Calculated properties

BaLaZr3Ru2SnSe (space group P4/nmm, #129) / r2SCAN / volume per atom 25.6 Å³ per atom
Y23AgAl8O48 (space group Pm, #6), gap: HSE06, wavelength: 589, thickness: 500 / an independent-particle absorption spectrum (r2SCAN, shifted to HSE06's gap) / calculated absorption onset offset E_onset − E_g 0.43 eV / optical constant n at 589 nm 1.94 / optical anisotropy Δn (589 nm) 0.091
Zn4Ga3Al5O16 (space group P1, #1), Au_i center / a hydrogen-like model (on r2SCAN's band mass) (remark: a hydrogen-like estimate) / donor ionization energy 0.05 eV
Pb3Ge2O10 (space group C2/m, #12) / r2SCAN / total magnetic moment per atom 0.00 μB per atom